When gaseous SnOCl2 (name: dichlorooxotin) is calculated with ωB97X-D3(BJ), the Sn Hirshfeld charge is 0.72 e, the O Hirshfeld charge is -0.45 e and the Hirshfeld (stockholder) charge of each Cl atom is -0.13 e.
We ran scalar-relativistic ωB97M-V on an isolated pair of neutral I and Hf atoms (lowest electronic state found, spin-unrestricted) (remark: unlike r2SCAN's) and found that its number of unpaired electrons (nα − nβ) at r = 0.4 Å is 3 and its number of unpaired electrons (nα − nβ) at r = 1.6 Å is 1.
We ran transition-state theory on rev-vdW-DF2//r2SCAN+rVV10 (no better than guessing on published processes) on the initial uptake of HfCl4 after the inhibitor (dimethylamino)trimethylsilane (100 Pa; a layer with a one-molecule gap in each cell wherever it stays) on clean ruthenium (0001) versus OH-terminated amorphous HfO2 (6.7 OH/nm²) (P_prec = 10 Pa) (remark: this method missed its lab check on sticking probabilities; first steps on ideal surfaces, not a film's selectivity; one patch of a glass that a learned potential made; this approach missed its lab check on selectivity; uptake on HfO2 may be too high; uptake on Ru(0001) may be too high) and found that its log10 of the uptake selectivity for Ru(0001) over HfO2 (ratio of rates) at 150 °C is 0.0 and its log10 of the uptake selectivity for Ru(0001) over HfO2 (ratio of rates) at 250 °C is 0.0.
When the gas-phase bond fission of C2F5 yielding CF3CF + F (parent molecule: pentafluoroethyl radical) is calculated with r2SCAN-D4//ωB97X-D3(BJ) (remark: not checked against measurements), the bond dissociation energy (BDE) at 0 K is 5.14 eV.
We ran PBEsol ΔSCF on r2SCAN+rVV10 geometries on a C atom (bonded to O and 2 C) of intact adsorbed acetylacetone (enol) on adsorbate-free CoSi2(111) cut to expose an intact Si-Co-Si sandwich layer (coverage 0.91 × 10¹⁴ cm⁻²) (remark: not checked against measurements) and found that its core-level C 1s binding-energy shift (relative to C bonded to O and 2 C in gaseous Hacac, 1.31, 1.38 and 1.49 Å from its heavy neighbours, after adding the adsorbate-free surface's work function) is -1.86 eV.
When the reaction Ru(acac)3* → Ru(CH3C(O)CC(CH3)O)(acac)2* + H* on Al-terminated RuAl(100) precovered with 1.2 acac per nm² (1.61 nm² cell, acac: acetylacetonate) is calculated with rev-vdW-DF2 (remark: this method missed its lab check on clean surfaces' barriers; the barrier may be too high, as the path starts above the reactants' lowest state), the activation energy from the adsorbed reactant is 2.27 eV and the ΔEa,app (covered − clean), with gas-phase reference states is 0.00 eV.
When Ag substituting for Al at the Σ5 (210)[001] symmetric tilt grain boundary in L12 Al3Sc (0.89 solute atoms per nm²) is calculated with RPBE (remark: not checked against measurements), the segregation energy at the most favourable site relative to the corresponding bulk Al3Sc site, negative if bound is -0.49 eV.
We ran HISS on H_O in low-density a-InGaZnO4 (4.75 g/cm³) (averaged over sites) (remark: a learned potential made the glass; not checked against measurements; some of its traps are shallow in r2SCAN, and may ionise in a larger cell) and found that its (+/−) defect level below the bottom of the conduction band is -0.13 eV and its (+1/-1) charge transition level below the conduction band minimum, after any downhill hop in each charge state is -0.23 eV.
We ran r2SCAN meta-GGA on an In atom (bonded to 5 O and 1 H; to 6 O without the defect; 2.16 Å from the defect) at an O vacancy holding one H (charge -1; as H on metal; the missing O was bonded to 4 In; nearest metals In at 1.9 Å, In at 2.2 Å, In at 2.3 Å, In at 2.7 Å and Zn at 2.9 Å) in a-In-Zn-O (cation ratio In:Zn = 1:2) (remark: not checked against measurements; a learned potential made the glass; it may ionize in a larger cell; metals trap two of the electrons, and in HSE06 such forms are almost never as stable as charge +1; without the cell's charged background, about 0.2 eV higher per unit of positive charge; with the core hole its sign may differ) and found that its initial-state ΔBE(In 1s) vs. the In mean in the defect-free film is -0.07 eV and its ΔEB(In 1s, initial state) with respect to the same site in the defect-free cell is -0.22 eV.
When the gas-phase reaction Rh(allyl)(CO)2 → Rh(allyl)(CO) + CO is calculated with ωB97M(2)//PBE0-D3(BJ) (remark: not checked against measurements), the bond-breaking enthalpy at 298 K is 194.1 kJ/mol.
When the gas-phase ion-pair formation e⁻ + InMe(OiPr) → In(OiPr)⁺ + CH3⁻ + e⁻ is calculated with CCSD(T)//ωB97X-D3(BJ) (remark: not checked against measurements), the thermochemical threshold at 0 K is 8.87 eV.
We ran HSE06-D3(BJ)//r2SCAN+rVV10 on the etch step (*C)3Si(OH) + H2O(g) + H2O(g) → (*C)2Si(OH)2 + *CH + H2O(g) (H2O breaking the Si-C back bond, with a second H2O as the proton's relay) on OH-terminated 4H-SiC(0001) (one OH per surface Si atom) (cell area 0.98 nm²) (remark: on the hexagonally stacked one of this polytype's two terraces; the saddle covers only a later part of the step) and found that its calculated Eg of the thin slab at the TS, surface states included is 3.29 eV.